{"compound": "Mo1 O6 W1", "space_group": "P4cc, no. 103", "system": "ε_biax = -1.5% in the (100) plane, all other strains zero", "method": "DFT (PBEsol)", "remark": "doubtful", "shortest center-to-vertex distance in the W coordination polyhedron [Å]": 1.755}